DFT results

## TiHfSbP (space group P3m1), P3m1 site ordering, fraction of unlike pairs = 25%
PBE results
near-Fermi-level density of states (DOS, window half-width ≈ 0.4 eV): 0.374 states/eV per atom
energy relative to the P63mc ordering: 3.238 meV atom⁻¹

## NbTaV2O8 (space group Immm), +1.6% uniaxial strain parallel to [001]
revPBE results
near-Fermi-level density of states (DOS, window half-width ≈ 0.4 eV): 0.508 states/eV per atom
near-EF spin polarization: 88.53 %
maximum site-projected spin moment: 1.391 Bohr magnetons

## HfSi5C4Ge2 (space group Pmm2), (100) biaxial strain, ε = -1.6%
PBE results
near-Fermi-level density of states (DOS, window half-width ≈ 0.4 eV): 0.182 states/eV per atom
average in-plane stress (tensile positive): -4.393 GPa

## Ti3NbSi8 (space group C222)
LDA results
near-Fermi-level density of states (DOS, window half-width ≈ 0.4 eV): 0.277 states/eV per atom